Computed values

Formula, Space group, Case, Theory, Remark, Result
Ag6BiO8(CO3), Cc, -, r²SCAN+rVV10, -, shear modulus of elasticity 30 GPa; Young's modulus E 84 GPa
Na2C4H, Pmmm, no spin, r²SCAN+rVV10, -, ΔHf 0.03 eV/atom
MoPt5Si, P4/mmm, -, r2SCAN, -, mean atomic volume 15.4 A^3/atom
GeSiSe4, I-4, -, r²SCAN+rVV10, -, shear modulus of elasticity 16 GPa; Young's modulus E 40 GPa
antiperovskite Mg3BiN (310) surface, -, -, r2SCAN, -, surface energy σ 0.97 J m⁻²
HoMo15C8, P1, -, r2SCAN, -, ΔHf -0.13 eV/atom
La2ScGaO6, P2_1/c, -, HSE06, -, calculated bandgap 6.15 eV
CsSc4As2Te3, P-6m2, -, r2SCAN, -, mean atomic volume 26.9 A^3/atom
CuZn2AlTe4, I-42m, -, r²SCAN+rVV10, -, crystallographic density Dx 5.49 g cm⁻³; E_hull (compound itself excluded from the hull) -1 meV atom⁻¹; cohesive energy (E_coh) 3.11 eV/atom
ZnSBr2, R3m, -, r2SCAN, -, ΔHf -0.74 eV/atom
majindeite (Mg2Mo3O8), -, -, r2SCAN, -, ΔHf -2.43 eV/atom
V3Re4Al, I4/mmm, -, r2SCAN, -, shear modulus of elasticity 134 GPa; Young's modulus E 348 GPa
Sr3Cu2Al2O5Se2, I4/mmm, -, r2SCAN, -, calculated bandgap 1.74 eV
Cu4NiMn7O16, C2221, -, r²SCAN+U, -, ΔHf -1.60 eV/atom
Ti3Au2C2, R-3m, -, r2SCAN, -, crystallographic density Dx 9.92 g cm⁻³; E_hull (compound itself excluded from the hull) 16 meV atom⁻¹; cohesive energy (E_coh) 5.92 eV/atom; total DOS at the Fermi energy 0.48 per eV per atom
Zr2MoBCN, Cmcm, -, r2SCAN, -, mean atomic volume 11.8 A^3/atom
WC-type molybdenum mononitride (0001) surface, -, -, r2SCAN, -, surface energy σ 1.59 J m⁻²
LaRuIrSi2, I-4m2, -, PBEsol, -, magnetic moment per atom 0.00 μB per atom
Ni3Ta7O20, Cmmm, -, r2SCAN, -, bulk modulus 207 GPa
CsPt8Si8, I4_1/a, -, r2SCAN, -, ΔHf -0.65 eV/atom
Lu3Pd4 (10-10) surface, R-3, -, r²SCAN+rVV10, -, surface energy σ 1.59 J m⁻²
orthorhombic silver aluminum oxide, -, beryllium atom occupying an aluminum lattice site (BeAl), "the study of a defect (r²SCAN+rVV10, against HSE06's band edges)", -, dopant E_form (mid-gap Fermi level) 1.21 eV
Zn2AlPN4, Pmn2_1, -, HSE06, -, magnetic moment per atom 0.00 μB per atom
orthorhombic aluminum molybdate, -, -, r2SCAN, -, ΔHf -2.47 eV/atom
RbK2Sc9Te12, P-31m, -, r²SCAN+rVV10, -, crystallographic density Dx 4.99 g cm⁻³; E_hull (compound itself excluded from the hull) 5 meV atom⁻¹; cohesive energy (E_coh) 4.36 eV/atom; total DOS at the Fermi energy 0.39 per eV per atom
HgZn2BeTe4, I-42m, -, G0W0 with spin-orbit coupling, -, calculated bandgap 1.98 eV
CsBa4Si5, Cmcm, -, r²SCAN+rVV10, the magnetic order is undecided, magnetic moment per atom 0.05 μB per atom
Ho3Ni6Si2, Im-3m, -, r2SCAN, 4f moments left out, magnetic moment per atom 0.00 μB per atom
Lu7Pt16Cu8Al, P4/mmm, -, r2SCAN, -, mean atomic volume 15.8 A^3/atom
LaAsO4, I41/a, "(001) surface, against: GaN", "band alignment (HSE06, as a correction to r²SCAN)", -, HSE06 CBO vs. GaN 1.28 eV; HSE06 VBO for holes coming from GaN 1.88 eV; minimum carrier injection barrier from GaN at the lowest-energy surface in HSE06 1.28 eV
sodium disulfate (Na2S2O7), C2/c, -, r2SCAN, -, magnetic moment per atom 0.00 μB per atom
alpha-gallium trifluoride, -, -, r2SCAN, -, effective hole mass mh* along the direction of smallest mass 7.12 m₀; largest principal effective mass of holes 7.50 m₀; splitting between the spin-up and spin-down valence band maxima 0.00 eV; VB1–VB2 splitting at the VBM 0.10 eV